Computed values

When La₄PtTe₂S (P2/m, #10) is calculated with r2SCAN+rVV10, the average Bader charge of La is 1.56 e, the average Bader charge of Pt is -2.04 e, the average Bader charge of Te is -1.34 e and the average Bader charge of S is -1.53 e.

When Nd₃SbO₇ (Cmcm, #63) is calculated with r²SCAN, the elastic stiffness constant C11 is 278 GPa, the elastic stiffness constant C12 is 99.8 GPa, the elastic stiffness constant C13 is 126 GPa, the elastic stiffness constant C22 is 201 GPa, the elastic stiffness constant C23 is 57.7 GPa and the elastic stiffness constant C33 is 265 GPa.

When ScPTe (Pmmn) is calculated with HSE06, the calculated band-gap energy is 0.0 eV.

We ran r²SCAN on MgPd2Zn2 (P4/mbm) and found that its unsigned quadrupole coupling constant (QCC) of Pd is 117 MHz, its highest Pd NQR frequency is 35.0 MHz, its electric field gradient Vzz at Zn is -3.50 ×10²¹ V/m², its asymmetry parameter η of the Zn EFG tensor is 0.42, its unsigned quadrupole coupling constant (QCC) of Zn is 10.3 MHz and its highest Zn NQR frequency is 2.99 MHz.

We ran r²SCAN on Sr2Rh2As (C2/c) and found that its ΔEf is -0.7 eV/atom.

When Cs2SrMnBr6 (P-3m1) is calculated with r2SCAN+U+rVV10, the electric field gradient Vzz at Cs is 3.17 ×10²¹ V/m², the asymmetry parameter η of the Cs EFG tensor is 0.00, the unsigned quadrupole coupling constant (QCC) of Cs is 0.263 MHz, the highest Cs NQR frequency is 0.056 MHz, the electric field gradient Vzz at Sr is -4.14 ×10²¹ V/m² and the asymmetry parameter η of the Sr EFG tensor is 0.00.

When AgZn₂Cl₅ (Cmcm, #63) is calculated with r2SCAN+rVV10, the electron effective mass m* (in-plane) is 0.46 m₀, the n-type DOS effective mass is 0.45 m₀, the Nc at 300 K is 7.5e+18 per cm³, the energy offset of the second conduction band from the first is 0.35 eV, the hole effective mass mh* is 9.9 m₀ and the intralayer hole effective mass is 8.5 m₀.

We ran r2SCAN+rVV10 on Sr₄SbBr₅ (Immm, #71) and found that its mean atomic volume is 36 Å^3/atom.

We ran r²SCAN on HgZn(AsO₄)(OH) (Pnma, #62) and found that its average Bader charge of Hg is 1.15 e, its average Bader charge of Zn is 1.43 e, its average Bader charge of H is 0.62 e, its average Bader charge of As is 2.80 e and its average Bader charge of O is -1.20 e.

We ran r²SCAN on Pr2SbO5F (P21/c) and found that its elastic stiffness constant C46 is -1.5 GPa.

When C₁₈H₃₀Cl₂O₂P₂PtS₂ (P-1, #2) is calculated with r2SCAN+rVV10, the conduction-band effective mass is 3.40 m₀.

We ran r2SCAN+U on Fe₇O₄(PO₄)₄ (P-1, #2) and found that its Curie transition temperature is 215 K, its mean-field ordering temperature is 537 K, its paramagnetic Curie–Weiss temperature is -318 K, its spin wave (SW) bandwidth WSW is 116 meV, its quadratic spin-wave dispersion coefficient is 311 meV Å² and its exchange stiffness is 1.4 pJ/m.

We ran r²SCAN on Sc₂PdGa₂ (C2/m, #12) and found that its unscreened Drude plasma energy is 3.18 eV, its lowest unscreened intraband plasma energy over electric-field directions is 2.18 eV, its first (lowest) plasmon energy is 13.87 eV, its plasmonic FOM (−Re ε/Im ε) at 633 nm is 0.25, its αs (opaque sample) is 42 % and its visible light transmission (VLT) through a 10 nm film is 35 %.

When Ba₂NbWO₆ (Fm-3m, #225) is calculated with r2SCAN+U, the G-modulus is 94.6 GPa, the Young's modulus (Y) is 240 GPa, the Poisson's ratio is 0.27, the ρ_calc is 7.74 g/cm³, the K is 171 GPa and the elastic anisotropy (universal index) is 0.24.

We ran r2SCAN+U on CsFeInF₆ (C2, #5) and found that its minimum Fe–F interatomic distance is 2.07 Å, its minimum In–F interatomic distance is 2.08 Å and its minimum Cs–F interatomic distance is 3.01 Å.

We ran r²SCAN on ordered Sr₀.₅Ca₁.₅Pt (Pmc2₁, #26) and found that its L* is 81, its CIE a* is -6, its color parameter b* is 26 and its CIE 1976 a,b chroma is 26.

When Mn₂Pd₅Au₅ (C2/m, #12) is calculated with r²SCAN, the calculated band-gap energy is 0.0 eV.

When FrHBrCl (Pm) is calculated with r2SCAN+rVV10, the hole eff. mass (16° from [101]) is 1.4 m₀, the m*h,b is 3.9 m₀ and the hole eff. mass (16° from [10−1]) is 6.9 m₀.

We ran r²SCAN on ThU3S4 (Cmmm) and found that its magnetic moment per atom is 0.3 μB per atom.

We ran r²SCAN on MgPd₆Au₅ (Immm, #71) and found that its ΔEf is -0.3 eV/atom.

When Sr₂Pd₃Al₄Si (P-4m2, #115) is calculated with r²SCAN, the reflectance (λ = 450 nm) is 59 %, the reflectance (λ = 550 nm) is 69 %, the reflectance (λ = 633 nm) is 65 % and the reflectance (λ = 650 nm) is 65 %.

When V₄AuC₂Sb (P-6m2, #187) is calculated with r²SCAN, the net spin moment with SOC is 0.73 μB per formula unit.

We ran r²SCAN on MgZrAg₂ (Fm-3m, #225) and found that its reflectance (λ = 450 nm) is 43 %, its reflectance (λ = 550 nm) is 50 %, its reflectance (λ = 633 nm) is 53 % and its reflectance (λ = 650 nm) is 51 %.

We ran r²SCAN on Ti₆PtAs₂ (P-62m, #189) and found that its spectral extent of optical hyperbolicity is 0.00 eV and its average imaginary part of the interband relative permittivity (800–2500 nm) is 41.

When Na3Ca2OsO6 (C2/m) is calculated with r²SCAN, the conduction-band effective mass is 11.00 m₀.

We ran r2SCAN+rVV10 on K₄Y₃PaTe₈ (R-3m, #166) and found that its minimum Y–Te interatomic distance is 3.10 Å, its minimum Pa–Te interatomic distance is 3.14 Å and its minimum K–Te interatomic distance is 3.45 Å.

We ran r²SCAN on Mg₃Rh₃Ga₂ (Immm, #71) and found that its density of states at the Fermi level is 0.21 per eV per atom.

When Ca2CrRuO6 (C2/m) is calculated with r2SCAN+U, the ΔEf is -2.5 eV/atom.

We ran r²SCAN on Ag5TeO4 (C2/m) and found that its position of the reflectivity dip is 390 nm and its reflectance at the dip minimum is 19 %.

We ran r²SCAN on the 99Ru Mössbauer spectrum of RaFeRuO6 (P312) and found that its Ru isomer shift δ (vs. Ru metal) is 0.11 mm/s, its Ru Mössbauer quadrupole coupling constant e²qQ is 0.29 mm/s, its electric field gradient Vzz at Ru is 3.75 ×10²¹ V/m² and its asymmetry parameter η of the Ru EFG tensor is 0.00.

When Zr2IrPd (P21/m) is calculated with r²SCAN, the Zr 4d partial density of states at the Fermi level per eV per Zr atom is 0.95, the Ir 5d partial density of states at the Fermi level per eV per Ir atom is 0.24 and the Pd 4d partial density of states at the Fermi level per eV per Pd atom is 0.14.

We ran r²SCAN on NaPb₂GaO₆ (R3, #146) and found that its ΔEf is -1.4 eV/atom.